{"compound": "pristine m-HfO2(-111) after substitution of S for 10.7 O/nm²", "system": "reaction O(surface) + H2S(g) → S(surface) + H2O(g), 1.31 nm² supercell", "method": "RPA@PBEsol//r²SCAN+rVV10", "remark": "not checked against measurements; a rebuilt layer, which a real surface needn't reach", "average reaction energy from zero to this coverage [eV]": 0.52}